According to r2SCAN+rVV10, C22H32NiO4P2S4 in P-1 has a P 3p orbital occupancy per atom of 1.7, a P 3p-band center vs. VBM (occupied states) of -6.14 eV, an O 2p orbital occupancy per atom of 4.4, an O 2p-band center vs. VBM (occupied states) of -5.43 eV, a S 3p orbital occupancy per atom of 4.5 and a S 3p-band center vs. VBM (occupied states) of -2.97 eV.
According to r2SCAN+rVV10, NaCmPo2 in R-3m has a Cm 6d electron count per atom (filled states) of 1.9, an occupied Cm 6d band center relative to the VBM of -2.56 eV, a Cm 5f electron count per atom (filled states) of 7.1, an occupied Cm 5f band center relative to the VBM of -3.48 eV, a Po 6p orbital occupancy per atom of 4.7 and a Po 6p-band center vs. VBM (occupied states) of -1.75 eV.